DFT results

According to r²SCAN+rVV10, Ba4BiSe2 [I41/amd] has a plasma frequency of 1.11 eV, an rms band velocity at the Fermi level of 2.20 ×10⁵ m/s, a ρ0λ product of 104 ×10⁻¹⁶ Ω m², a minimum unscreened plasma frequency of 1.10 eV, a maximum Drude plasma frequency of 1.12 eV and an electrical resistivity times electron mean free path (ρ·λ) for transport along the best axis of 100 ×10⁻¹⁶ Ω m². According to DFT-r2SCAN, La3Ni [Cmcm] has a plasma frequency of 2.69 eV, an rms band velocity at the Fermi level of 2.55 ×10⁵ m/s, a ρ0λ product of 19.0 ×10⁻¹⁶ Ω m², a minimum unscreened plasma frequency of 2.34 eV, a maximum Drude plasma frequency of 3.11 eV and an electrical resistivity times electron mean free path (ρ·λ) for transport along the best axis of 15.0 ×10⁻¹⁶ Ω m². According to DFT-r2SCAN, TiNbC [R-3m] has a plasma frequency of 3.46 eV, an rms band velocity at the Fermi level of 3.50 ×10⁵ m/s, a ρ0λ product of 15.2 ×10⁻¹⁶ Ω m², a minimum unscreened plasma frequency of 2.86 eV, a maximum Drude plasma frequency of 3.73 eV and an electrical resistivity times electron mean free path (ρ·λ) for transport along the best axis of 13.2 ×10⁻¹⁶ Ω m². According to DFT-r2SCAN, Sc6CoAs2 [P-62m] has a plasma frequency of 2.06 eV, an rms band velocity at the Fermi level of 2.42 ×10⁵ m/s, a ρ0λ product of 30.4 ×10⁻¹⁶ Ω m², a minimum unscreened plasma frequency of 1.41 eV, a maximum Drude plasma frequency of 2.96 eV and an electrical resistivity times electron mean free path (ρ·λ) for transport along the best axis of 15.6 ×10⁻¹⁶ Ω m². According to DFT-r2SCAN, NbPd5Pt6 [Immm] has a plasma frequency of 3.99 eV, an rms band velocity at the Fermi level of 2.88 ×10⁵ m/s, a ρ0λ product of 10.4 ×10⁻¹⁶ Ω m², a minimum unscreened plasma frequency of 3.86 eV, a maximum Drude plasma frequency of 4.17 eV and an electrical resistivity times electron mean free path (ρ·λ) for transport along the best axis of 9.14 ×10⁻¹⁶ Ω m². According to DFT-r2SCAN, Y3MgPd8 [R3m] has a plasma frequency of 3.23 eV, an rms band velocity at the Fermi level of 4.67 ×10⁵ m/s, a ρ0λ product of 23.2 ×10⁻¹⁶ Ω m², a minimum unscreened plasma frequency of 3.20 eV, a maximum Drude plasma frequency of 3.24 eV and an electrical resistivity times electron mean free path (ρ·λ) for transport along the best axis of 23.0 ×10⁻¹⁶ Ω m². According to DFT-r2SCAN, TiWRh6 [P-6m2] has a plasma frequency of 5.02 eV, an rms band velocity at the Fermi level of 4.71 ×10⁵ m/s, a ρ0λ product of 9.67 ×10⁻¹⁶ Ω m², a minimum unscreened plasma frequency of 4.96 eV, a maximum Drude plasma frequency of 5.15 eV and an electrical resistivity times electron mean free path (ρ·λ) for transport along the best axis of 8.92 ×10⁻¹⁶ Ω m². According to DFT-r2SCAN, V3Co4Ga [P4/mmm] has a plasma frequency of 1.91 eV, an rms band velocity at the Fermi level of 1.95 ×10⁵ m/s, a ρ0λ product of 27.9 ×10⁻¹⁶ Ω m², a minimum unscreened plasma frequency of 1.58 eV, a maximum Drude plasma frequency of 2.06 eV and an electrical resistivity times electron mean free path (ρ·λ) for transport along the best axis of 24.6 ×10⁻¹⁶ Ω m². According to DFT-r2SCAN, SrPtAs [I41md] has a plasma frequency of 3.64 eV, an rms band velocity at the Fermi level of 5.70 ×10⁵ m/s, a ρ0λ product of 21.5 ×10⁻¹⁶ Ω m², a minimum unscreened plasma frequency of 3.25 eV, a maximum Drude plasma frequency of 3.82 eV and an electrical resistivity times electron mean free path (ρ·λ) for transport along the best axis of 19.0 ×10⁻¹⁶ Ω m². At the DFT-r2SCAN level, La6C2O2N [C2/m] shows a plasma frequency of 3.17 eV, an rms band velocity at the Fermi level of 4.95 ×10⁵ m/s, a ρ0λ product of 25.0 ×10⁻¹⁶ Ω m², a minimum unscreened plasma frequency of 2.85 eV, a maximum Drude plasma frequency of 3.35 eV and an electrical resistivity times electron mean free path (ρ·λ) for transport along the best axis of 22.2 ×10⁻¹⁶ Ω m². At the DFT-r2SCAN level, Y2Cu3AlGe4 [P-4m2] shows a plasma frequency of 2.78 eV, an rms band velocity at the Fermi level of 6.78 ×10⁵ m/s, a ρ0λ product of 50.4 ×10⁻¹⁶ Ω m², a minimum unscreened plasma frequency of 1.45 eV, a maximum Drude plasma frequency of 3.25 eV and an electrical resistivity times electron mean free path (ρ·λ) for transport along the best axis of 39.7 ×10⁻¹⁶ Ω m². At the DFT-r2SCAN level, Sr3Ni3Zn [Cmcm] shows a plasma frequency of 2.65 eV, an rms band velocity at the Fermi level of 3.19 ×10⁵ m/s, a ρ0λ product of 24.4 ×10⁻¹⁶ Ω m², a minimum unscreened plasma frequency of 2.30 eV, a maximum Drude plasma frequency of 2.86 eV and an electrical resistivity times electron mean free path (ρ·λ) for transport along the best axis of 21.7 ×10⁻¹⁶ Ω m². According to DFT-r2SCAN, PuNiAs [P63/mmc] has a plasma frequency of 1.58 eV, an rms band velocity at the Fermi level of 2.52 ×10⁵ m/s, a ρ0λ product of 54.9 ×10⁻¹⁶ Ω m², a minimum unscreened plasma frequency of 1.57 eV, a maximum Drude plasma frequency of 1.61 eV and an electrical resistivity times electron mean free path (ρ·λ) for transport along the best axis of 53.4 ×10⁻¹⁶ Ω m². According to DFT-r2SCAN, TiPd2CuAu [P21/m] has a plasma frequency of 3.68 eV, an rms band velocity at the Fermi level of 3.60 ×10⁵ m/s, a ρ0λ product of 14.1 ×10⁻¹⁶ Ω m², a minimum unscreened plasma frequency of 3.13 eV, a maximum Drude plasma frequency of 4.21 eV and an electrical resistivity times electron mean free path (ρ·λ) for transport along the best axis of 9.89 ×10⁻¹⁶ Ω m². At the DFT-r2SCAN level, BaAg8In4 [I4/mmm] shows a plasma frequency of 5.38 eV, an rms band velocity at the Fermi level of 8.23 ×10⁵ m/s, a ρ0λ product of 15.2 ×10⁻¹⁶ Ω m², a minimum unscreened plasma frequency of 4.60 eV, a maximum Drude plasma frequency of 6.66 eV and an electrical resistivity times electron mean free path (ρ·λ) for transport along the best axis of 10.5 ×10⁻¹⁶ Ω m². At the DFT-r2SCAN level, Na2CuSe2 [Cmc21] shows a plasma frequency of 2.11 eV, an rms band velocity at the Fermi level of 2.25 ×10⁵ m/s, a ρ0λ product of 26.4 ×10⁻¹⁶ Ω m², a minimum unscreened plasma frequency of 1.19 eV, a maximum Drude plasma frequency of 2.95 eV and an electrical resistivity times electron mean free path (ρ·λ) for transport along the best axis of 14.1 ×10⁻¹⁶ Ω m².